According to r²SCAN+rVV10, CuSbTe2 [Pna21] has a nearest-neighbour bond length d(Cu–Te) of 2.55 Å and a nearest-neighbour bond length d(Sb–Te) of 2.84 Å.